DFT results

We ran HSE06 hybrid DFT on triclinic CuAgPbTe3 (space group P1) (remark: doubtful: it includes the strain energy of another functional's geometry) and found that its mixing enthalpy with respect to Imm2 Cu2PbTe3 and Imm2 Ag2PbTe3 is -1.007 meV per atom.